At the HISS level, YAgS2 (P3m1) shows a calculated energy gap of 3.6 eV.
At the SCAN+rVV10 level, LaAuAs (I41md) shows a density of states within about 0.2 eV of the Fermi energy of 0.490 states/eV per atom.
According to GGA-PBEsol, Zn2Ga2Sn2BiSb5 (C2) has a GH of 22.16 GPa, a Hill Young's modulus EH of 57.38 GPa, a maximum zone-centre phonon frequency ω_max of the modelled cell of 205.1 cm⁻¹, a formation energy referenced to the Imm2 phases of ZnGaSnSb3 and ZnGaSnBi3 of 0.259 meV per atom, a νH of 0.295 and a longitudinal sound speed in the polycrystalline material of 3.575 km s⁻¹.
At the r²SCAN level, InGa3TiSb5 (R3m) shows a density of 5.310 g cm⁻³, a mean NN distance of 2.689 angstrom, a lattice constant a of 4.396 angstrom, a c of 54.96 angstrom and a Ti-site bond length averaged over the 4 nearest neighbours of 2.738 angstrom.
According to r²SCAN, TiFe4S4 (I4/m) (remark: doubtful) has a formation energy of -0.6 eV/atom.
At the HSE level, MgSc2HfN4 (P2/m) shows a calculated energy gap of 0.7 eV.
According to GGA-PBEsol, Zr2W (C2/m) (on the lattice of Ti2W) (remark: without LO-TO splitting) has a maximum zone-center phonon frequency (no LO-TO splitting) of 255 cm⁻¹.
According to r2SCAN+D3(BJ)-ATM, MgAg2GeS4 (I-4) has a formation energy of -0.7 eV/atom.
According to GGA-PBEsol, LaCo2SbAs (Fmm2) has a calculated energy gap of 0.0 eV.
According to GGA-PBEsol, Cd2MgZn3Se6 (P1) (remark: doubtful) has an average ε∞ of 7.048 and a direction-averaged n(0) of 2.655.
At the GGA-PBEsol level, TiNbWAl (P4mm) (under 7.5 GPa pressure) (remark: without LO-TO splitting) shows a maximum zone-center phonon frequency (no LO-TO splitting) of 333 cm⁻¹.
According to GGA-PBEsol, CsBr2 (C2/m) has a volume per atom of 45 Å^3/atom.